- OH-terminated β-Ga2O3(010) with 5.8 terminal OH/nm² plus 5.8 bridging OH/nm², reaction O-InEt2* + H2O → O-InEt(OH)* + C2H6 (co-reactant's ligand exchange; following O-H* + InEt3 → O-InEt2* + C2H6; the grafted In is bonded to one O and two OH of the surface), 1.37 nm² cell: r²SCAN+rVV10 formed In-O bond length in the final state (FS) 2.49 Å, formed H-O bond length in the final state (FS) 0.96 Å